First-principles data

1. a-Si$_{3}$N$_{4}$ with 4.3 NH$_{2}$/nm² and 4.3 NH/nm², reaction N-H* + MoO2(acac)2 → N-MoO2(acac)* + Hacac (MoO2(acac)2 = bis(acetylacetonato)dioxomolybdenum) at a full inhibitor layer of acetylacetone (enol) (bound by Hacac + NH2* → C5H7O2* + NH3; 3.4 per nm²), less one molecule per cell,, 1.16 nm² cell, gas at 10 Pa: transition-state theory on optB88-vdW//r²SCAN+rVV10 (remark: not checked against measurements; crowded by its periodic images; its edge-sharing tetrahedra may be unusually reactive; one patch of a glass that a learned potential made; the slab has a lower form; with estimated vibrations) log10 of the net turnover frequency in s⁻¹ at 150 °C, neglecting competing reactions -12.0, log10 of the net turnover frequency in s⁻¹ at 250 °C, neglecting competing reactions -9.9, log10 of the net turnover frequency in s⁻¹ at 350 °C, neglecting competing reactions -8.7
2. a-SiO$_{2}$ with a surface OH coverage of 4.1 per nm², reaction O-[C4H12NSi]* + AlMe2(OiPr) → O-AlMe(OiPr)* + [C4H12NSi]Me (AlMe2(OiPr) = isopropoxodimethylaluminium) at a full inhibitor layer of bis(dimethylamino)dimethylsilane (bound by SiMe2(NMe2)2 + H* → SiC4H12N* + C2H7N; 2.1 per nm²), 1.45 nm² cell, gas at 10 Pa: transition-state theory on r²SCAN+rVV10 (remark: not checked against measurements; one patch of a glass that a learned potential made; the slab has a lower form; with estimated vibrations) log10 of the net turnover frequency in s⁻¹ at 150 °C, neglecting competing reactions -12.1, log10 of the net turnover frequency in s⁻¹ at 250 °C, neglecting competing reactions -10.3, log10 of the net turnover frequency in s⁻¹ at 350 °C, neglecting competing reactions -9.2
3. a-HfO$_{2}$ with a surface OH coverage of 6.7 per nm², reaction O-H* + HfCp(NMe2)3 → O-Hf(C5H5)(NMe2)2* + HNMe2 (HfCp(NMe2)3 = (cyclopentadienyl)tris(dimethylamido)hafnium) at a full inhibitor layer of trimethoxy(propyl)silane (bound by Si(nPr)(OMe)3 + H* → SiC5H13O2* + CH4O; 2.5 per nm²), less one molecule per cell,, 1.19 nm² cell, gas at 10 Pa: transition-state theory on rev-vdW-DF2//r²SCAN+rVV10 (remark: not checked against measurements; one patch of a glass that a learned potential made; with estimated vibrations) log10 of the net turnover frequency in s⁻¹ at 150 °C, neglecting competing reactions -14.4, log10 of the net turnover frequency in s⁻¹ at 250 °C, neglecting competing reactions -12.7, log10 of the net turnover frequency in s⁻¹ at 350 °C, neglecting competing reactions -11.5
4. clean (110) facet of W, reaction BuPO3H2 → C4H10O3P* + H* (by C-H scission; BuPO3H2 = butylphosphonic acid), 1.13 nm² cell, gas at 10 Pa: transition-state theory on r²SCAN+rVV10 (remark: this method missed its lab check on sticking probabilities; assumes that the H is carried off; with estimated vibrations) log10 of the net turnover frequency in s⁻¹ at 150 °C, neglecting competing reactions 4.3, log10 of the net turnover frequency in s⁻¹ at 250 °C, neglecting competing reactions 4.3, log10 of the net turnover frequency in s⁻¹ at 350 °C, neglecting competing reactions 4.3, log10 of the net turnover frequency in s⁻¹ at 450 °C, neglecting competing reactions 4.2
5. clean (0001) facet of Ru, reaction [C7H5O]* + HfCp(NMe2)3 → NMe2* + [C7H5O]Hf(C5H5)(NMe2)2* (HfCp(NMe2)3 = (cyclopentadienyl)tris(dimethylamido)hafnium) at a full inhibitor layer of benzaldehyde (bound by benzaldehyde → C7H5O* + ½ H2; 2.5 per nm²), less one molecule per cell,, 1.57 nm² cell, gas at 10 Pa: transition-state theory on r²SCAN+rVV10 (remark: not checked against measurements; an unconfirmed saddle; the product can fall back, so it assumes a further step that takes 1 s; with estimated vibrations) log10 of the net turnover frequency in s⁻¹ at 150 °C, neglecting competing reactions -6.4, log10 of the net turnover frequency in s⁻¹ at 250 °C, neglecting competing reactions -6.6, log10 of the net turnover frequency in s⁻¹ at 350 °C, neglecting competing reactions -7.9
6. a-Al$_{2}$O$_{3}$ with a surface OH coverage of 7.2 per nm², reaction [C5H7O2]* + AlMe2(OiPr) → Me* + [C5H7O2]AlMe(OiPr)* (AlMe2(OiPr) = isopropoxodimethylaluminium) at a full inhibitor layer of acetylacetone (enol) (bound by Hacac + OH* → C5H7O2* + H2O; 3.6 per nm²), less one molecule per cell,, 1.11 nm² cell, gas at 10 Pa: transition-state theory on r²SCAN+rVV10 (remark: not checked against measurements; a higher saddle may lie on the way; one patch of a glass that a learned potential made; the product can fall back, so it assumes a further step that takes 1 s; the slab has a lower form; with estimated vibrations) log10 of the net turnover frequency in s⁻¹ at 150 °C, neglecting competing reactions -7.2, log10 of the net turnover frequency in s⁻¹ at 250 °C, neglecting competing reactions -8.9, log10 of the net turnover frequency in s⁻¹ at 350 °C, neglecting competing reactions -10.1
7. clean (100)-oriented TiN surface, reaction [C4H9S]* + Mo(NtBu)2(NMe2)2 → NMe2* + [C4H9S]Mo(NtBu)2(NMe2) (Mo(NtBu)2(NMe2)2 = bis(tert-butylimido)bis(dimethylamido)molybdenum) at a full inhibitor layer of butanethiol (bound by BuSH → C4H9S* + ½ H2; 5.6 per nm²), 1.78 nm² cell, gas at 10 Pa: transition-state theory on r²SCAN+rVV10 (remark: not checked against measurements; from a constrained structure, not a true saddle; the final products' energy is unknown; the reference layer relaxed to a lower form; with estimated vibrations) log10 of the net turnover frequency in s⁻¹ at 150 °C, neglecting competing reactions -98.3, log10 of the net turnover frequency in s⁻¹ at 250 °C, neglecting competing reactions -80.9, log10 of the net turnover frequency in s⁻¹ at 350 °C, neglecting competing reactions -69.1
8. hydroxylated ZrO$_{2}$($\bar{1}$11) in the monoclinic phase, with 4.5 bridging OH/nm², reaction [C2H5O]* + HfCl4 → Cl* + [C2H5O]HfCl3* at a full inhibitor layer of ethanol (bound by EtOH + OH* → C2H5O* + H2O; 4.5 per nm²), 1.33 nm² cell, gas at 10 Pa: transition-state theory on rev-vdW-DF2//r²SCAN+rVV10 (remark: not checked against measurements; from a constrained structure, not a true saddle; in the adsorbed product the ligand only bridges to the surface; other bonds change too; the separated products may be too high; with estimated vibrations) log10 of the net turnover frequency in s⁻¹ at 150 °C, neglecting competing reactions 1.1, log10 of the net turnover frequency in s⁻¹ at 250 °C, neglecting competing reactions 0.8, log10 of the net turnover frequency in s⁻¹ at 350 °C, neglecting competing reactions 0.7
9. clean (110) facet of Mo, reaction Hf(NMe2)4 → Hf(NMe2)3* + NMe2* (Hf(NMe2)4 = tetrakis(dimethylamido)hafnium) at a full inhibitor layer of acetylacetone (enol) (bound by Hacac → C5H7O2* + ½ H2; 3.3 per nm²), 1.54 nm² cell, gas at 10 Pa: transition-state theory on r²SCAN+rVV10 (remark: not checked against measurements; from a constrained structure, not a true saddle; the final products' energy is unknown; the inhibitors move aside, over an unknown barrier; with estimated vibrations) log10 of the net turnover frequency in s⁻¹ at 150 °C, neglecting competing reactions -53.8, log10 of the net turnover frequency in s⁻¹ at 250 °C, neglecting competing reactions -44.7, log10 of the net turnover frequency in s⁻¹ at 350 °C, neglecting competing reactions -38.5
10. clean (111) facet of Cu, reaction C6H6N* + H2 → aniline + H* at a full inhibitor layer of aniline (bound by aniline → C6H6N* + ½ H2; 5.4 per nm²), 1.48 nm² cell, gas at 10 Pa: transition-state theory on rev-vdW-DF2//r²SCAN+rVV10 (remark: r2SCAN+rVV10 missed its lab check on layers' densities and losses; a higher saddle may lie on the way; the loss may only thin the layer) log10 of the net turnover frequency in s⁻¹ at 150 °C, neglecting competing reactions -5.0, log10 of the net turnover frequency in s⁻¹ at 250 °C, neglecting competing reactions -3.6, log10 of the net turnover frequency in s⁻¹ at 350 °C, neglecting competing reactions -2.6, log10 of the net turnover frequency in s⁻¹ at 450 °C, neglecting competing reactions -1.9